Simulation summary

| Compound | Space group | Case | Method | Remark | Result |
|---|---|---|---|---|---|
| GeSi5C6 | P3m1 | P incorporated on the C sublattice (site 6 of 6), 1 out of 24 | DFT-LDA | doubtful | total spin moment per cell 0.000 μB; highest spin moment of any atom 0.000 μB |
| RhPtAl2 | P4/mmm | neutral Rh-on-Pt antisite, under -2.25% of biaxial strain in the (001) plane, 32-atom cell | GGA-PBEsol | - | density of states N(E) averaged over approximately E_F ± 0.4 eV 0.487 states/eV per atom |